{"compound": "the third transition state in the aqueous cleavage of the Si-Si bond of Si(SiH3)(OH)2-SiH3 (a cluster model of silicon) by HF2⁻", "system": "2 further explicit waters, etchant at 1 mol/L, associative path; at this point: 3 H transfers", "method": "ωB97M-V/SMD//B3LYP-D4", "charge of the central Si in Knizia's intrinsic atomic orbital scheme [e]": 1.57, "IAO charge on the leaving Si [e]": -0.10}
{"compound": "third transition state in the aqueous cleavage of the Si-Si bond of Si(OH)3-Si(GeH3)3 (a cluster model of SiGe) by HF", "system": "3 further explicit waters, etchant at 1 mol/L, associative path; at this point: 3 H transfers", "method": "ωB97M-V/SMD//B3LYP-D4", "charge of the central Si in Knizia's intrinsic atomic orbital scheme [e]": 1.99, "IAO charge on the leaving Si [e]": -0.22}